When a Ru substitutional on Ti in antiferrodistortive SrTiO₃ (charge +1, spin 3/2, about C1 symmetry, nucleus: O with 1 Ru at 1.94 Å, 1 Ti at 2.01 Å and 2 Sr at 2.67 to 2.74 Å, 1.94 Å from the atom with the most spin) is calculated with HSE (remark: some of the distortion may be the host's own), the oxygen-17 hyperfine interaction tensor eigenvalue closest to zero is 5.18 MHz, the principal component of A(¹⁷O) with the second-largest magnitude is -6.20 MHz, the ¹⁷O A-tensor eigenvalue of largest magnitude is -6.48 MHz and the core correction A_1c to the ¹⁷O Fermi-contact hyperfine coupling is 5.29 MHz.
We ran r²SCAN on a Zn atom (neighbours O at 1.91, 1.93 and 2.02 Å; H at 1.71 Å; nearest metal Zn at 2.72 Å; 1.71 Å from the defect) at interstitial H (charge -1; as H on metal; nearest metals Zn at 1.7 Å, In at 1.9 Å, Zn at 2.7 Å, Zn at 2.8 Å and Zn at 3.0 Å) in amorphous oxide of In and Zn in the atomic ratio 1:5 (remark: not checked against measurements; a learned potential made the glass; usually not the lowest form at this charge; includes a lasting rearrangement of the glass; without the cell's charged background, about 0.2 eV higher per unit of positive charge; with the core hole its sign may differ) and found that its initial-state chemical shift of the Zn 1s binding energy from its mean in the defect-free film is 0.45 eV and its defect-induced initial-state shift in the Zn 1s binding energy of the same atom is 0.43 eV.
We ran LAK on r2SCAN geometries on an In atom (bonded to 6 O; to 5 O without the defect; 2.56 Å from the defect) at interstitial H (charge +1; as a hydroxyl; nearest metals Zn at 2.4 Å, Zn at 2.5 Å, In at 2.6 Å, Ga at 2.6 Å and Ga at 2.8 Å) in amorphous oxide with a metal composition of In:Ga:Zn = 4:1:1 (remark: such values missed their lab check, which had only other elements; a learned potential made the glass) and found that its nuclear quadrupole interaction constant C_Q(¹¹⁵In) is -299 MHz.
We ran RPBE//r2SCAN+rVV10 on the etch step *PH2 + *PH → *P + PH3(g) (PH3 forming from PH2 and a neighbouring PH; once the site has reacted with 3 HCl) on bare (110) surface of GaP (1.25 nm² surface cell) (remark: not checked against measurements; the initial surface may have a lower form; the product's form varies between like surfaces) and found that its reverse barrier from the adsorbed products is 0.57 eV.
We ran G0W0@ωB97X-D3(BJ)//ωB97X-D3(BJ) on gaseous La(NH2)(OiPr)2 (name: amidodiisopropoxolanthanum) (remark: not checked against measurements) and found that its negative of the energy of occupied level 7 relative to vacuum, counted from the highest, degenerate levels grouped is 12.7 eV, its negative of the energy of occupied level 8 relative to vacuum, counted from the highest, degenerate levels grouped is 13.5 eV, its negative of the energy of occupied level 9 relative to vacuum, counted from the highest, degenerate levels grouped is 14.3 eV, its negative of the energy of occupied level 10 relative to vacuum, counted from the highest, degenerate levels grouped is 14.7 eV, its negative of the energy of occupied level 11 relative to vacuum, counted from the highest, degenerate levels grouped is 14.9 eV and its negative of the energy of occupied level 12 relative to vacuum, counted from the highest, degenerate levels grouped is 15.6 eV.
When a single vacancy paired with substitutional Sn in C [Fd3̄m] (lowest formation energy configuration for each q) is calculated with HSE, the E(0/−) - E_VBM is 2.30 eV, the d(E_T − E_V)/dp, 0/-1 level is 3 meV/GPa and the shift per unit pressure of the (0/-1) trap depth measured from the conduction band edge, E_C − E_T is 3 meV/GPa.
We ran r²SCAN on an Y substitutional on Zr paired with a Cl substitutional on O in baddeleyite (ZrO₂) (O site (3 × Zr, 2.05–2.16 Å), q = 0) (remark: such values missed their lab check) and found that its mean initial-state O 1s binding energy shift of 2 atoms at 3.5 Å from the defect centre, relative to the pristine crystal is -0.06 eV, its defect-induced change in the 1s binding energy of one oxygen atom 3.6 Å from the center of the defect (initial-state model, relative to the perfect crystal) is 0.18 eV, its O 1s binding energy shift from the defect-free crystal in the initial-state approximation, for one atom 3.9 Å from the defect centre (lower value of 2 site types at this distance) is -0.15 eV, its initial-state ΔE_B(O 1s) w.r.t. perfect crystal (one atom at r = 3.9 Å from defect center, higher-valued of 2 site types at this r) is 0.04 eV, its defect-induced change in the 1s binding energy of one oxygen atom 4.7 Å from the center of the defect (initial-state model, relative to the perfect crystal) is 0.17 eV and its defect-induced change in the 1s binding energy of one oxygen atom 4.9 Å from the center of the defect (initial-state model, relative to the perfect crystal) is 0.39 eV.
When the reaction of HF with the hafnium silicate model compound HfF₃-OSi(OH)₃ to break the Hf–O bond under aqueous conditions (3 additional explicit waters, etchant concentration 1 mol L⁻¹, via initial coordination of the entering ligand to the metal, not the lowest route located) is calculated with ωB97M-V/C-PCM//B3LYP-D4 (remark: this method missed its lab check; the metal has fewer neighbors than in many solids, so may react far more easily than its film; the metal may hold too few waters; ωB97M-V's barriers on metals are below measured ones; forms with a further bridge, which can be much lower, were left out), the Gibbs energy of activation at 25 °C taken as the largest increase from the reactants or any preceding minimum is 35.5 kJ mol⁻¹.
We ran r²SCAN on an O atom (bonded to 1 In and 2 Ga at 1.82 to 2.03 Å) in amorphous oxide with a metal composition of In:Ga:Zn = 1:4:1 (defect-free quenched configuration #3) (remark: such values missed their lab check; a learned potential made the glass) and found that its C_Q(¹⁷O) is 5.28 MHz and its quadrupole asymmetry parameter η is 0.30.
We ran DD-r2SCAN on Be on B's site in h-BN [P63/mmc] (net spin 1 μB at charge 0 and 0 μB at charge -1) (remark: such values missed their lab check) and found that its vertical optical emission energy, conduction band to defect, charge 0 before capture is 4.97 eV, its E_abs for electron photoemission to the conduction band from q = -1 (vertical) is 5.91 eV, its vertical PL energy, valence band hole captured by the defect at q = -1 is 0.83 eV and its optical ionization energy (vertical) for hole detrapping from charge 0 is 1.77 eV.
We ran HSE06 (partly with r2SCAN force constants) + T-matrix and Boltzmann transport on Co at an interstitial site in corundum (Al₂O₃) (defect conc. 1E20/cm3, q = +1, 2 unpaired e⁻, directional avg., excl. free-carrier scattering) (remark: the same calculation in r2SCAN missed its lab check on dopants that give free carriers; the defect's scattering is probably a little low; leaves out scattering by the defect's spin or reorientation) and found that its relative decrease in lattice thermal conductivity κ_L at 300 K is 23 % and its Δ(1/κ) at 300 K is 7.9 m K/kW.
We ran harmonic transition-state theory on optB88-vdW//rev-vdW-DF2 on the reaction Al(Me-amd)Cl2* → AlCl2* + Me-amd* on Al/Cu-terminated η2-CuAl(001) (axes b < c < a) (Me-amd: N,N'-dimethylacetamidinate) (remark: the same calculation in rev-vdW-DF2 missed its lab check on barriers) and found that its log10 of the forward rate coefficient in s⁻¹ at 200 °C is 11.2, its log10 of the forward rate coefficient in s⁻¹ at 300 °C is 11.6, its log10 of the forward rate coefficient in s⁻¹ at 400 °C is 11.8, its log10 of the site-normalized backward rate constant in s⁻¹ at unit coverages, 300 °C is 10.8 and its log10 of the fraction of gas-phase collisions with the surface that lead to reaction at 300 °C is 0.0.
We ran HSE06 at r2SCAN's lattice on As on Si's site next to O on C's site in 4H-SiC [P63mc] (4H polytype, charge +1, Cs symmetry, atom: the defect's O, with 3 Si as neighbours) and found that its Einstein wavenumber ν̃_E in the stiffest direction with the remaining atoms held fixed is 549 cm-1.
We ran r2SCAN ΔSCF on an Al atom (bonded to 4 O at 1.74 to 1.84 Å; 2.0 Å from the defect's centre; 4.0 Å into the amorphous Al2O3 from the electrode's outer plane) at an O vacancy (2.0 Å into the amorphous Al2O3 from the electrode's outer plane) in a stack of TaN(001)–amorphous Al₂O₃–TaN(001) junction with O added at an areal density of 4.8 nm⁻² (remark: atoms' shifts narrowly missed their lab check; one small model of the interface; the stack has a lower, rebuilt form; includes a wider rearrangement of the stack; the oxide's binding energies are probably too high) and found that its Fermi-level-referenced Al 2p binding energy (calibrated with one measured line) is 75.47 eV.
When SiH3 adsorbed on Mo(321) precovered with 6.3 I per nm² (1.11 nm² cell) is calculated with rev-vdW-DF2, the shortest interfacial Si–Mo bond, adsorbate Si to surface Mo is 2.54 Å, the shortest interfacial H–Mo bond, adsorbate H to surface Mo is 1.83 Å and the d_max(Si-H) within the adsorbate is 1.68 Å.
We ran transition-state theory on RPBE with PBEsol's prefactor on an adsorbed Sn monomer at a type-B step (triangular microfacet) on Pt(111) (remark: the same calculation in r2SCAN+rVV10 missed its lab check on barriers) and found that its rate constant k(25 °C) per path for terrace hops is 9.2e+08 s⁻¹, its rate constant k(100 °C) per path for terrace hops is 4.2e+09 s⁻¹, its rate constant k(250 °C) per path for terrace hops is 2.4e+10 s⁻¹ and its rate constant k(400 °C) per path for terrace hops is 6.3e+10 s⁻¹.